Compound  Symmetry  System  Method  Remark  Result
clean RuAl(110)  -  surface Ru atom (bonded to H, 6 Al and 4 Ru, and to C of the adsorbate; 0.1 Å above the adsorbate-free surface's top heavy atom; one of 2 alike) beside reacted Ru(EtCp)2 (split into C14H17Ru (on Al and Ru) and H (on Ru)), coverage 1.00 per nm²  RPBE ΔSCF on r²SCAN+rVV10 geometries  its lab check passed, but had no case like this; other products may be lower  binding energy offset of the ruthenium 3d5/2 photoemission peak from the substrate's own peak 0.17 eV
CHNH* → CH* + NH* on Pt(111)  -  -  r²SCAN+rVV10//rev-vdW-DF2  not checked against measurements  ΔE_rxn (species adsorbed separately) -0.55 eV
the aqueous cleavage of the Si-O bond of Si(CH3)3-OSiH3 (a cluster model of a low-k organosilicate) by water (helped by NH3)  -  3 further explicit waters, etchant at 1 mol/L, an alternative to the lowest path found, associative path  ωB97M-V/SMD//B3LYP-D4  this method missed its lab check  free energy of activation ΔG_act (25 °C, max. rise from reactants or any prior minimum) 95.0 kJ/mol
La2Ir3Ge5  Ibam  r2SCAN structure, axes c < a < b  HSE06 + Boltzmann transport with a constant relaxation time  the same calculation in r2SCAN missed its lab check on Hall coefficients for a constant mean free path  ordinary Hall coefficient for B ∥ a and ωcτ ≪ 1 at 295 K (RH < 0 for electrons) 4.40 ×10⁻¹⁰ m³/C; ordinary low-field Hall coefficient RH for B ∥ b at 295 K (negative for electrons) -3.02 ×10⁻¹⁰ m³/C; weak-field ordinary Hall constant at 295 K for a c-axis field (positive if hole-like) 15.4 ×10⁻¹⁰ m³/C; direction-averaged ordinary low-field Hall coefficient RH at 295 K (negative for electrons) 5.61 ×10⁻¹⁰ m³/C
decomposition of adsorbed Al(N(CH3)2)F2 to adsorbed AlF2 and N(CH3)2 fragments on the Al-terminated (110) surface of γ-TiAl  -  -  harmonic transition-state theory on r²SCAN+rVV10//rev-vdW-DF2  the same calculation in rev-vdW-DF2 missed its lab check on barriers; the slab's lower magnetic state isn't used  log10(kf/s⁻¹) at 200 °C 2.0; log10(kf/s⁻¹) at 300 °C 4.0; log10(kf/s⁻¹) at 400 °C 5.4; log10 of the backward rate constant in site⁻¹ s⁻¹ at 300 °C and unit coverages 8.6; log10 of the probability of reaction per surface impingement from the gas at 300 °C 0.0
the reaction cyclo[CH(SiH)CHCHCHCH]* → cyclo[CH(Si)CHCHCHCH]* + H* on Si-terminated C54-TiSi2(111)  -  -  harmonic transition-state theory on optB88-vdW//rev-vdW-DF2  the same calculation in rev-vdW-DF2 missed its lab check on barriers  log10(kf/s⁻¹) at 200 °C 7.5; log10(kf/s⁻¹) at 300 °C 8.5; log10(kf/s⁻¹) at 400 °C 9.1; log10 of the backward rate constant in site⁻¹ s⁻¹ at 300 °C and unit coverages 11.2
gas-phase ligand-exchange reaction SiBr4 + SiH2Cl2 → SiBr3Cl + SiH2BrCl  -  -  ωB97M-V//ωB97X-D3(BJ)  not checked against measurements  H(TS) − H(separated reactants) at 298 K on the singlet (S = 0) surface 181.6 kJ/mol
Mg-substituted rutile TiO2 (8-f.u. supercell, 1 Mg_Ti, 1 oxygen vacancy)  -  lowest arrangement found, (101) film clamped to the lattice of RuO2, space group P1, the ideal rutile cell's axes  PBEsol on r²SCAN+rVV10 geometries  not checked against measurements; for one orientation of the dopants  mean Born dynamical charge of magnesium in the a direction 2.39 e; ⟨Z*bb⟩ of Mg 2.35 e; mean magnesium Born dynamical charge along c 2.37 e; mean Born dynamical charge of titanium in the a direction 5.71 e; ⟨Z*bb⟩ of Ti 5.50 e; mean titanium Born dynamical charge along c 6.42 e
gas-phase dissociative electron attachment e⁻ + PH(OMe) → PH⁻ + OCH3  -  -  PBE0-D3(BJ)//ωB97X-D3(BJ)  not checked against measurements  Eth (thermochemical, 0 K) 2.24 eV
stepped Si(001)-(2×1) with nonrebonded SB steps, H-terminated except at the reaction site  -  reaction BH3(g) → BH2* + H* (dissociative adsorption) at two neighbouring atoms of a step's edge (bare Si and bare Si), 4.73 nm² cell  r²SCAN+rVV10  -  length of the newly formed B-Si bond in the product 1.95 Å; length of the newly formed H-Si bond in the product 1.49 Å
Al(CH3CH(CH2)CH3)2(Me-amd) adsorbed on Al/Ni-terminated NiAl(110)  -  Me-amd: N,N'-dimethylacetamidinate  rev-vdW-DF2  this method missed its lab check  E_ads (negative if bound) -1.52 eV; formation energy referenced to solid Al and gas-phase CH4, NH3 and H2 6.92 eV
clean Cu2O(111) surface  -  ordered monolayer of the amine C8H19N (R-NH2 → RNH2*, R = octyl), 4.84 molecules per nm², 3 per cell  optB88-vdW on rev-vdW-DF2 geometries  this kind of calculation missed its lab check; such changes were mostly too negative; a non-stoichiometric surface may be more stable; not every molecule is bonded to the surface; includes a rearrangement of the surface  vacuum level shift ΔE_vac on coating, excluding band bending -2.56 eV